Calculations on N diffusion within the Σ5 symmetric tilt grain boundary with (310) boundary plane and [001] tilt axis in fcc Cu with DFT-PBEsol (remark: the same calculation in r2SCAN missed its lab check) yield a ΔE_seg (reference: most stable solute site in bulk Cu, negative = segregation favored) of -0.88 eV.